Computed values

With PET-MAD-S 1.6 (machine-learned potential), we obtain for the potassium iridium sulfide KIrS2 [P-3m1, trigonal] a polycrystalline shear modulus in the Voigt-Reuss-Hill approximation of 34.45 GPa, a VRH Young's modulus of 88.57 GPa, a C11 of 135.1 GPa, a C12 of 48.29 GPa, a C13 of 39.94 GPa and a C33 of 101.0 GPa. With MS0, we obtain for NbAgCo3Ni intermetallic [R3m, rhombohedral] a density of states within about 0.2 eV of the Fermi energy of 0.562 states/eV per atom, a spin polarization P close to the Fermi level of 1.11 % and a maximum spin magnetic moment on a single atom of 1.404 μB.